Q: What does r²SCAN molecular dynamics give for one impact of a neutral 4 eV Xe atom on clean (111) surface of platinum (impact at 45° to the surface normal on a slab at 0 K, incoming line at perpendicular distances of 1.37 and 0.74 Å from two uppermost Pt atoms) (remark: one trajectory, not a mean)?
A: The maximum penetration depth of Xe below the topmost surface atom (negative if above it) is -2.11 Å, the minimum projectile–Pt distance along the trajectory is 2.27 Å and the maximum Pt recoil energy in the slab is 0.76 eV.